| Crystal | System | Theory | Remark | Result |
|---|---|---|---|---|
| hydroxylated monoclinic HfO2(001), with 7.6 bridging OH per nm², then modified (OH replaced by Cl: 5.7 per nm²) | recoil ejection of HfCl from the surface, kick along the outward surface normal applied to HfCl as a unit, bridging ligands included, 4 Hf-O, 1 Hf-Cl and 1 Cl-Hf surface bonds, Hf 2.52 Å beneath the topmost atom, 1.06 nm² supercell, T = 0 K | DFT-r2SCAN | not checked against measurements | unrelaxed removal energy of neutral HfCl (all atoms fixed) 19.16 eV |
| H/Si(100) at a coverage of 6.8 nm⁻² (substrate initially bare with p(2×2) buckled dimers) | recoil ejection of SiH from the surface, COM kick to SiH along the outward normal, 3 Si-Si bonds to slab, group's Si at depth 1.40 Å from topmost atom, A_cell = 1.18 nm², T = 0 K | DFT-r2SCAN | this method missed its lab check on differences between elements' cohesive energies | unrelaxed removal energy of neutral SiH (all atoms fixed) 7.10 eV |